## monoclinic zirconia, gallium–nitrogen complex (Ga_Zr–N_O), charge +1, spin 1/2, on the O site with 3 Zr at a mean 2.09 Å, about C1 symmetry, nucleus: Zr with 6 O at 2.03 to 2.30 Å and 1 N at 2.23 Å, 2.23 Å from the atom with the most spin
hybrid DFT (HSE06) results
remark: this charge is never the stable one; the isotropic part is numerically unsure by about 3 MHz; the isotropic part lacks core polarization
⁹¹Zr hyperfine interaction tensor eigenvalue closest to zero: 6.99 MHz
⁹¹Zr principal hyperfine coupling constant of intermediate magnitude: 7.36 MHz
A(⁹¹Zr) principal value (largest in magnitude): 8.67 MHz